Simulation summary

Formula, Space group, Case, Method, Result
rhombohedral Ga1 S5 Sb1 Sn2, "R3m, #160", -, vdW-DF-cx, density of states within about 0.2 eV of the Fermi energy 0.201 states/eV per atom
orthorhombic Ag1 Ca1 Ir1, "Imma, #74", -, DFT-r2SCAN, density of states within about 0.2 eV of the Fermi energy 0.781 states/eV per atom; unscreened plasma energy averaged over polarisation directions 3.701 eV; orientationally averaged ρλ figure of merit 14.45 10⁻¹⁶ Ω m²
tetragonal Ni1 Ta1 Ti2, "P4/mmm, #123", -, r2SCAN+rVV10, density of states within about 0.2 eV of the Fermi energy 0.804 states/eV per atom; average Fermi velocity 2.707 10⁵ m/s
AlNi2Cu3, P6/mmm, -, AM05, density of states within about 0.2 eV of the Fermi energy 0.474 states/eV per atom
orthorhombic Co1 La2 Mn1 Si6, "Amm2, #38", -, DFT-PBEsol, density of states within about 0.2 eV of the Fermi energy 0.431 states/eV per atom
Zn2LaAs2, P-3m1, -, DFT (LDA), density of states within about 0.2 eV of the Fermi energy 0.362 states/eV per atom
tetragonal Ag2 Al2 La1, "I4/mmm, #139", with the lattice vectors of LaAg2Sn2, DFT-PBEsol, "density of states within about 0.2 eV of the Fermi energy 0.844 states/eV per atom; unscreened plasma energy averaged over polarisation directions 4.736 eV; ħω_p,ab 4.683 eV; intraband plasma frequency ωp (E ∥ c) 4.842 eV; orientationally averaged ρλ figure of merit 11.81 10⁻¹⁶ Ω m²; resistivity–mean free path product in the basal plane 11.76 10⁻¹⁶ Ω m²"
SrMg2Al2, I4/mmm, -, DFT-r2SCAN, density of states within about 0.2 eV of the Fermi energy 0.454 states/eV per atom
Mo3AlGa2Sb3, Fmm2, -1.6% biaxial strain in the (100) plane, optB86b-vdW, density of states within about 0.2 eV of the Fermi energy 0.135 states/eV per atom
tetragonal Ir1 V8, "I4/mmm, #139", -, DFT-PBEsol, density of states within about 0.2 eV of the Fermi energy 1.079 states/eV per atom
orthorhombic Ca2CuO3 (dicalcium cuprate), "Immm, #71", +1% (100) biaxial strain, DFT-r2SCAN, density of states within about 0.2 eV of the Fermi energy 0.117 states/eV per atom; E_strain 2.862 meV atom⁻¹; avg. in-plane stress (+ = tension) 3.630 GPa
hexagonal Ge2 Pt1 Rh1 Ti2, "P-6m2, #187", -, DFT-r2SCAN, density of states within about 0.2 eV of the Fermi energy 0.613 states/eV per atom; polycrystalline shear modulus in the Voigt-Reuss-Hill approximation 60.32 GPa; Hill Young's modulus EH 163.2 GPa; second-order elastic constant C11 324.1 GPa; second-order elastic constant C12 168.9 GPa; second-order elastic constant C13 114.7 GPa